SiH2Cl2* → SiH2Cl* + Cl* on a CoSi(100) slab (Co/Si-terminated) with a preadsorbed EtCp coverage of 1.9 nm⁻², 1.56 nm² surface supercell; RPBE//rev-vdW-DF2 (remark: not checked against measurements; it may split as it lands); ΔE_rxn (species adsorbed separately) -0.26 eV